## a-InGaZnO (In:Ga:Zn = 4:2:3), Ga atom (bonded to 4 O at 1.85 to 1.92 Å) (the higher in coupling of 2 such), non-defective cell, melt-quench realization 2
HSE06 on r²SCAN geometries results
remark: such values missed their lab check; a learned potential made the glass
nuclear quadrupole coupling constant C_Q of ⁷¹Ga: 16.3 MHz

## monoclinic P21/c Hf0.5Zr0.5O2 with 3.12% cation-site Co doping and 1.56% of O sites vacant for charge compensation, zero pressure, one Zr16Hf15CoO63 SQS
r²SCAN+rVV10 results
remark: not checked against measurements
shortest edge length of the pseudo-cubic unit cell: 5.116 Å
middle pseudocubic lattice parameter: 5.194 Å
longest pseudocubic lattice constant: 5.282 Å

## InN (indium mononitride) (space group #186), I1 stacking fault on (0001), 2% biaxial compressive strain in the plane
r2SCAN results
remark: not checked against measurements
fault energy per unit area: 32.4 mJ/m²

## amorphous In-Ga-Zn oxide (In:Ga:Zn = 2:3:1), In atom (neighbours O at 2.08, 2.09, 2.12, 2.14 and 2.24 Å; nearest metal Zn at 3.12 Å; 4.13 Å from the defect) at an O vacancy (charge +1; the missing O was bonded to 1 In and 2 Ga; nearest metals Ga at 1.8 Å, In at 1.9 Å, Ga at 2.8 Å, Ga at 3.2 Å and Ga at 3.6 Å)
r2SCAN results
remark: not checked against measurements; a learned potential made the glass; this method's Ga and In couplings were 30 to 70% too small in two measured radicals; the isotropic part lacks core polarization; this form is never the stable one in HSE06
¹¹⁵In isotropic hyperfine coupling constant: -31.2 MHz
¹¹⁵In A-tensor principal value (smallest by absolute value): -30.8 MHz
intermediate-magnitude principal value of the ¹¹⁵In hyperfine tensor: -31.2 MHz
¹¹⁵In A-tensor principal value (largest by absolute value): -31.6 MHz

## polar orthorhombic (Pca21) ZrO2 with Sc on 18.8% of the cation sites and compensating vacancies on 4.69% of the O sites, cell relaxed to zero stress, single Zr26Sc6O61 SQS, all units switched together through Pbcm, oxygen penetrating the cation planes
HSE06 on r²SCAN+rVV10 geometries results
remark: a more distorted form of the stress-free polar phase is lower
calculated energy band gap (at the transition state): 4.6 eV

## wurtzite-type Al0.75Sc0.25N doped with hafnium on 4.17% of the cation sites and carbon on 4.17% of the anion sites, zero pressure, one Al34Sc12Hf2C2N46 SQS
r²SCAN+rVV10 results
remark: not checked against measurements
a-axis length: 3.256 Å
cell parameter c: 4.980 Å

## reaction H2* → 2 H* on Mo(110) precovered with 2.3 PhEt per nm², 1.75 nm² cell, PhEt: ethylbenzene
harmonic transition-state theory on rev-vdW-DF2 results
remark: this method missed its lab check on clean surfaces' barriers; it may split as it lands
lg(k_fwd/s⁻¹) at 200 °C: 12.6
lg(k_fwd/s⁻¹) at 300 °C: 12.7
lg(k_fwd/s⁻¹) at 400 °C: 12.7

## transition state of the gas-phase reaction HfCl4 + SiH3OSiOSiH3 → Hf(SiCl(OSiH3)2)Cl3, singlet path, step 1 of 2; second reactant: a molecular model of a twofold Si, which is a silylene; surface modeled: silica
ωB97X-D3(BJ) results
absolute frequency of the imaginary mode: 58 1/cm
q_Hirshfeld (first reactant fragment): -0.13 e

## single H trapped at an O vacancy in amorphous In–Zn–O with an In:Zn cation ratio of 2:1, H bound to a pair of In atoms at distances of 1.92 and 1.95 Å, q = -1, no O closer to H than the one at 2.67 Å
r2SCAN results
remark: a learned potential made the glass; this method's wavenumbers just missed their lab check
highest harmonic wavenumber of H: 1165 1/cm
q_Bader(H): -0.47 e

## HF2⁻-mediated Hf–O bond scission in the HfO2 model cluster Hf(OH)3-OHf(OH)3 in water, no further explicit waters, etchant at 1 mol/L, a path on which the metal first binds the new group
PBE0-D3(BJ)/SMD//B3LYP-D4 results
remark: this method missed its lab check; includes the metal's uptake of water; the metal may hold too few waters; with so few waters the separated reactants lie too high, so the etchant seems too reactive; forms with a further bridge, which can be much lower, were left out
G(reactant complex) − G(separated reactants) at 25 °C: 2.5 kJ mol⁻¹
Gibbs energy change at 25 °C from the separated reactants to the first intermediate (bond uncleaved, metal bearing a new group other than water): -47.9 kJ mol⁻¹
ΔG_TS2 relative to the free reactants (Hf-F bond forming, T = 25 °C): -22.0 kJ mol⁻¹
ΔG of the second intermediate vs. separated reactants (bond intact, new ligand other than H2O on the metal, 25 °C): -90.2 kJ mol⁻¹
TS3 free energy referenced to the free reactants (H transfer, 25 °C): -31.2 kJ mol⁻¹
fourth transition-state free energy with respect to infinitely separated reactants (hafnium–oxygen bond cleavage, 25 °C): -46.8 kJ mol⁻¹

## dissociation of aqueous C6H16NO3⁺ into H⁺ and C6H15NO3, ligand, in any protonation state: triethanolamine
r²SCAN-D4/SMD//B3LYP-D4 with no outer waters and a literature proton hydration energy results
remark: the same calculation in ωB97M-V/SMD missed its lab check; the method's mean absolute error on like measurements is 3.4 log units
−log₁₀ Ka (T = 25 °C): 10.1

## gaseous SiFClBr2, name: dibromochlorofluorosilane
PBE0-D3(BJ)//ωB97X-D3(BJ) results
remark: not checked against measurements
electron affinity E(optimized neutral) − E(optimized anion): 1.10 eV
vertical detachment energy of the anion: 2.91 eV

## bare Cu(111) surface, reaction Si2Cl6 → Si(SiCl3)Cl2* + Cl*, surface cell area 0.88 nm²
rev-vdW-DF2//r²SCAN+rVV10 results
remark: r2SCAN+rVV10 missed its lab check on barriers
transition-state energy relative to the separated reactants: 0.26 eV

## isolated system of one neutral iron atom and one neutral selenium atom, positive sign corresponds to δ+ on Se, lowest electronic state obtained
scalar-relativistic r²SCAN results
electric dipole moment at an internuclear distance of 2 Å: -4.26 D

## gas-phase DI process e⁻ + GeCl(OH)3 → 2e⁻ + GeCl(OH)2⁺ + OH
r²SCAN-D4//ωB97X-D3(BJ) results
remark: not checked against measurements
0 K thermochemical threshold energy: 12.23 eV

## shorted thin-film capacitor of wurtzite-structured Al0.67Sc0.33N(0001) with Ti-terminated TiN(111) as top and bottom electrodes, 8 cation planes thick, ordered alloy with zigzag chains of the rarer cation, rock-salt TiN strained to fit the film, abrupt single-domain model, with 2/3 N added for each outermost cation at its top interface, polarized toward the top interface
r²SCAN+rVV10 results
remark: not checked against measurements; the electrode is strained by up to 5.6%
mid-film out-of-plane polarization as a fraction of the bulk value: 105 %

## CNC(CH3)NC(ads) → CNC(CH2)NC(ads) + H(ads) on the Ru(0001) surface
harmonic transition-state theory on optB88-vdW//rev-vdW-DF2 results
remark: the same calculation in rev-vdW-DF2 missed its lab check on barriers
lg(k_fwd/s⁻¹) at 200 °C: 1.9
lg(k_fwd/s⁻¹) at 300 °C: 3.6
lg(k_fwd/s⁻¹) at 400 °C: 4.8
base-10 logarithm of the per-site reverse rate constant in s⁻¹ at 300 °C and unit coverages: 6.4

## wurtzite GaN (space group P63mc), P on N's site next to interstitial H, charge +1, Cs symmetry
r2SCAN results
remark: the structure may be metastable in r2SCAN
bond length r(H–N) in the defect centre: 1.022 Å
net integrated spin magnetization: 0 Bohr magnetons

## Ba3Al2Ge2 (space group Immm), r2SCAN structure, axes a < b < c
HSE06 results
ballistic conductance per unit area across the (111) plane: 0.212 ×10¹⁵ S/m²

## H2S adsorbed on OH-terminated amorphous SiO2 (4.1 OH nm⁻²), molecularly adsorbed at 0.69 per nm²
rev-vdW-DF2//r²SCAN+rVV10 results
remark: the same calculation in r2SCAN+rVV10 missed its lab check; one small patch, and a learned potential made the glass; the surface is metastable, as it has a lower form
adsorption energy E_ads (negative = exothermic): -0.50 eV

## reaction Ni(iPr-amd)* → Ni(CH3CH(CH2)NC(CH3)NCH(CH3)CH3)* + H* on Al/Ni-terminated NiAl(110), iPr-amd: N,N'-diisopropylacetamidinate
r²SCAN+rVV10//rev-vdW-DF2 results
remark: the same calculation in rev-vdW-DF2 missed its lab check; the barrier may be too low, as DFT didn't follow the whole path
activation energy (Ea) relative to the adsorbed reactant state: 0.74 eV

## an isolated pair of neutral Li and Ag atoms, lowest electronic state found, head-on collision, by centre-of-mass energy
scalar-relativistic LDA results
remark: not checked against measurements
distance of closest approach at 1 eV: 1.515 Å
distance of closest approach at 3 eV: 1.398 Å
distance of closest approach at 10 eV: 1.189 Å
distance of closest approach at 30 eV: 0.966 Å
distance of closest approach at 100 eV: 0.716 Å
distance of closest approach at 300 eV: 0.504 Å

## gaseous Rh(MeCp)2⁻, triplet, anion of: bis(methylcyclopentadienyl)rhodium
ωB97X-D3(BJ) results
remark: a ground state's spin is unsure
ZPVE: 5.960 eV

## hydrogen interstitial (H_i) in amorphous Ga-Zn oxide with Ga:Zn = 1:1, H bound to a pair of Zn atoms at distances of 1.65 and 1.79 Å, q = -1, no O closer to H than the one at 2.67 Å
r2SCAN results
remark: a learned potential made the glass; this method's wavenumbers just missed their lab check
highest harmonic wavenumber of H: 1541 1/cm
q_Bader(H): -0.46 e